DFT results

* Mn2GeSiAs4 [I-4]: r2SCAN meta-GGA (remark: not the ground state) density of states within about 0.4 eV of the Fermi energy 0.115 states/eV per atom, degree of spin polarisation around EF 7.62 %, largest atomic spin magnetic moment 4.398 Bohr magnetons
* L10 IrMn [P4/mmm], +0.75% uniaxial strain along [001]: PBEsol+SOC density of states within about 0.4 eV of the Fermi energy 1.092 states/eV per atom, largest atomic spin magnetic moment 2.574 Bohr magnetons, largest orbital moment magnitude on any atom 0.084 Bohr magnetons
* permingeatite (Cu₃SbSe₄): DFT-LDA density of states within about 0.4 eV of the Fermi energy 0.382 states/eV per atom
* Hf₃Pd₃CuAu₂In₃ [Imm2]: DFT-LDA density of states within about 0.4 eV of the Fermi energy 0.417 states/eV per atom
* Ti₂Mo₂S₅Se₃ [P3m1], under +3.38% shear between [112̄0] and [11̄00]: DFT-LDA density of states within about 0.4 eV of the Fermi energy 0.300 states/eV per atom, E_strained − E_unstrained 3.728 meV per atom, shear stress τ 1.863 GPa
* CaIn₃Pd₄ [Im3̄m]: r2SCAN meta-GGA density of states within about 0.4 eV of the Fermi energy 0.408 states/eV per atom, Γ-point frequency of the computational cell's topmost phonon branch 238.8 cm⁻¹
* Ba2Sr2InGa3Al4 [I4mm], +3% shear strain between [110] and [001]: HSE06 hybrid DFT density of states within about 0.4 eV of the Fermi energy 0.237 states/eV per atom, E_strained − E_unstrained 2.042 meV per atom, shear stress τ 0.789 GPa
* Co₂NiSi₃P₆ [C2]: LAK density of states within about 0.4 eV of the Fermi energy 0.466 states/eV per atom
* Ta₈AlGaGe₂ [P422], ε_biax = +2.4% in the (001) plane: r2SCAN meta-GGA density of states within about 0.4 eV of the Fermi energy 0.564 states/eV per atom, E_strained − E_unstrained 23.08 meV per atom, mean in-plane stress σ∥ (positive = tensile) 8.924 GPa
* InSc3Ag2 [P4/mmm]: OFR2 density of states within about 0.4 eV of the Fermi energy 0.849 states/eV per atom
* LaPd2As2 [Fmmm]: HSE06 hybrid DFT density of states within about 0.4 eV of the Fermi energy 0.245 states/eV per atom, Γ-point frequency of the computational cell's topmost phonon branch 249.3 cm⁻¹
* SmRh₃C [Pm3̄m]: mBEEF (remark: doubtful: the cell isn't fully relaxed) density of states within about 0.4 eV of the Fermi energy 1.146 states/eV per atom, degree of spin polarisation around EF 71.60 %, largest atomic spin magnetic moment 5.308 Bohr magnetons
* ZrTiCoPd [P4mm]: DFT-LDA density of states within about 0.4 eV of the Fermi energy 0.912 states/eV per atom
* Ca₂Y₆Ga₃Si [I4mm]: r2SCAN+SOC density of states within about 0.4 eV of the Fermi energy 0.777 states/eV per atom
* CaPdGa₂Sn [Fmm2]: MS2 density of states within about 0.4 eV of the Fermi energy 0.351 states/eV per atom
* Mn3FeRu2Ni3Ga3 [Imm2]: DFT (PBEsol) density of states within about 0.4 eV of the Fermi energy 0.684 states/eV per atom, degree of spin polarisation around EF 47.86 %, G_Hill 89.39 GPa, aggregate Young's modulus Y (VRH) 234.9 GPa, Γ-point frequency of the computational cell's topmost phonon branch 276.3 cm⁻¹, largest atomic spin magnetic moment 2.965 Bohr magnetons
* VPd3 [P4/mmm]: DFT (PBEsol) density of states within about 0.4 eV of the Fermi energy 0.984 states/eV per atom, Γ-point frequency of the computational cell's topmost phonon branch 269.4 cm⁻¹
* Ag4CuAu3As4 [I-42m]: r2SCAN meta-GGA density of states within about 0.4 eV of the Fermi energy 0.360 states/eV per atom, single-crystal elastic constant C11 99.83 GPa, single-crystal elastic constant C12 83.64 GPa, single-crystal elastic constant C13 87.51 GPa, single-crystal elastic constant C33 155.9 GPa, single-crystal elastic constant C44 -3.67 GPa
* Sr₂Au₄ZnAgAl₄ [C2/m], at p = 2 GPa: r2SCAN+D4 density of states within about 0.4 eV of the Fermi energy 0.300 states/eV per atom
* AlRhPdZn [Imm2]: DFT (PBEsol) density of states within about 0.4 eV of the Fermi energy 0.377 states/eV per atom
* Mg2PtAuSb2 [P-4m2]: r2SCAN meta-GGA density of states within about 0.4 eV of the Fermi energy 0.227 states/eV per atom, G_Hill 42.69 GPa, aggregate Young's modulus Y (VRH) 110.9 GPa, Γ-point frequency of the computational cell's topmost phonon branch 251.7 cm⁻¹, mixing energy relative to MgPtSb and MgAuSb in the F4̄3m structure -30.66 meV per atom, Poisson's ratio (Voigt–Reuss–Hill average) 0.299
* Sc₄Ag₄Al₃Ga [Imm2]: HSE06 hybrid DFT density of states within about 0.4 eV of the Fermi energy 0.508 states/eV per atom
* Ga₂Al₄N₅P [P3m1], ε_biax = +0.75% in the (112̄0) plane: r2SCAN meta-GGA density of states within about 0.4 eV of the Fermi energy 0.045 states/eV per atom, E_strained − E_unstrained 1.479 meV per atom, mean in-plane stress σ∥ (positive = tensile) 2.636 GPa
* SrCu₂Si₂ [Fmmm]: TPSS density of states within about 0.4 eV of the Fermi energy 0.338 states/eV per atom